Calculated properties

| formula | symmetry | system | theory | remark | result |
|---|---|---|---|---|---|
| Mo2Sn2SSe7 | P3m1, no. 156 | on the lattice of Ti2Mo2SSe7 | r2SCAN+SOC | - | near-Fermi-level density of states (DOS, window half-width ≈ 0.4 eV) 0.303 states/eV per atom |
| Pb2MgS2Se | I4/mmm, no. 139 | at 2 GPa | DFT-PBEsol | - | ΔV/V0 -3.216 % |
| BaLi2SiTe3Se | Cm | - | DFT-r2SCAN | - | average volume per atom 30.3 Å^3/atom |
| Ta3ZrC4 | I4/mmm, no. 139 | - | DFT-r2SCAN | doubtful | electron-phonon resistivity at 300 K 21.9 μΩ-cm |
| TlMgSbCl6 | P312, no. 149 | - | DFT-PBEsol | - | single-crystal elastic constant C13 14.16 GPa; single-crystal elastic constant C33 16.94 GPa; single-crystal elastic constant C44 8.19 GPa; polycrystalline Poisson's ratio ν (Hill average) 0.345; longitudinal sound velocity vl (polycrystalline) 2.803 km s⁻¹; polycrystalline transverse sound velocity 1.362 km s⁻¹ |
| AlLaSeS | Pm, no. 6 | -0.8% biaxial strain in the (001) plane | DFT-HSE06 | - | lattice parameter a 4.197 Å; b-axis lattice constant 4.066 Å; length of lattice vector c 5.801 Å; crystallographic density Dx 4.912 g/cc; average nearest-neighbor distance 2.578 Å; shortest La–X distance (X in the first shell) 3.036 Å |
| Al2GaScN4 | P3m1, no. 156 | - | DFT-HSE06 | - | theoretical E_gap 4.12 eV |
| Ta6O | C2/m, no. 12 | +2.4% biaxial strain in the (001) plane | DFT-HSE06 | - | theoretical E_gap 0.00 eV |